{"formula": "hcp Zr", "xc": "PBEsol", "unit-cell parameter a [Å]": 3.178, "c-axis length [Å]": 5.116, "experiment": "a = 3.231, c = 5.146 Å (α, hexagonal)"}
{"formula": "pyrite-type ZnSe2", "case": "Br on the Se site, substitution level 1/16", "xc": "PBEsol", "unit-cell parameter a [Å]": 6.262, "average of the 4 shortest interatomic distances from the doping site [Å]": 2.719, "relative change in volume per atom [%]": 0.865}
{"formula": "CsCaYTe3", "sg": "Cmcm", "case": "S on the Te site (4-fold site), substitution level 1/18", "xc": "PBE", "unit-cell parameter a [Å]": 4.794, "unit-cell edge length b [Å]": 17.33, "c-axis length [Å]": 12.05, "average of the 4 shortest interatomic distances from the doping site [Å]": 2.777, "relative change in volume per atom [%]": -1.521}
{"formula": "ordered Ga0.5Al0.5Sb", "sg": "P3m1", "case": "Si on the Sb site (site 5 of 6), substitution level 1/18", "xc": "PBEsol", "unit-cell parameter a [Å]": 4.300, "c-axis length [Å]": 21.36, "average of the 4 shortest interatomic distances from the doping site [Å]": 2.427, "relative change in volume per atom [%]": -1.530}
{"formula": "Pt3TeSSe4", "sg": "Cm", "xc": "PBEsol", "unit-cell parameter a [Å]": 11.85, "unit-cell edge length b [Å]": 3.780, "c-axis length [Å]": 8.193}
{"formula": "Ga2Al3As5", "sg": "Cm", "xc": "r²SCAN", "unit-cell parameter a [Å]": 6.950, "unit-cell edge length b [Å]": 4.012, "c-axis length [Å]": 16.53, "calculated density [g/cc]": 4.329, "⟨d_NN⟩ [Å]": 2.455, "conventional unit-cell parameter β [degrees]": 98.06}
{"formula": "corundum-type In2O3", "case": "Mo on the In site, substitution level 1/16", "xc": "r²SCAN", "unit-cell parameter a [Å]": 5.505, "c-axis length [Å]": 14.54, "average of the 6 shortest interatomic distances from the doping site [Å]": 2.135, "relative change in volume per atom [%]": -0.302}
{"formula": "ordered Cd0.5Zn0.5SnO3", "sg": "R3", "xc": "PBEsol", "unit-cell parameter a [Å]": 5.409, "c-axis length [Å]": 14.39}